Computed values

| Crystal | Space group | Theory | Result |
|---|---|---|---|
| CoW2 | No. 140 | r2SCAN meta-GGA | mean Bader basin volume (W) 15.2 Å³; mean Bader basin volume (Co) 11.5 Å³ |
| Ba2CoH6Li | No. 164 | r²SCAN shifted to the HSE06 gap | refractive index at 589 nm (across c) 2.82; refractive index at 589 nm (along c) 2.74 |